InNiO3 (R3c); PET-OMat-S (machine-learned potential); shear modulus (Hill average) 53.18 GPa; Young's modulus (Hill average) 140.4 GPa; elastic constant C11 227.5 GPa; elastic constant C12 124.0 GPa; elastic constant C13 81.57 GPa; elastic constant C33 167.2 GPa
AlBa2GaPd6 (R-3), (11-20) face, 10.0 Å film; HISS; work function 3.51 eV
Rh2Co3 (R-3m), (10-11) surface, 8.9 Å film; MS-PBEl; work function 4.40 eV
LiO3Ru (C2/m), neutral oxygen-site vacancy (site 2 of 2), 30-atom cell, from the pure elements; r2SCAN; formation energy 2.48 eV
CaZn (Pm-3m), (110) face, 20.4 Å film; optB86b-vdW; density of states within about 0.2 eV of the Fermi level 0.740 states/eV per atom
B2IrNi3 (C2/m); r2SCAN; volume 10.2 Å³ per atom
CdMg2S2Se (Cmc21), (100) face, 12.3 Å film; HSE06; calculated band gap 3.56 eV
As2W (C2/m), (010) face, 4.9 Å film; r2SCAN; density of states within about 0.2 eV of the Fermi level 0.434 states/eV per atom
TiVO4 (P21/m), (010) surface, 7.3 Å film; r2SCAN; electron affinity 4.80 eV
zinc-blende Si0.5Ge0.5, silicon-site niobium, 1 in 27; r2SCAN; net spin moment of the cell 1 μB; largest spin moment on one atom 0.686 μB
Mn2RuSn (F-43m), (110) face, 6.4 Å film; LDA; density of states within about 0.2 eV of the Fermi level 1.235 states/eV per atom; spin polarisation near the Fermi level -2.19 %; largest spin moment on one atom 3.157 μB
CaGeO3 perovskite (Pnma), (100) surface, 5.3 Å film; HSE06; electron affinity 2.19 eV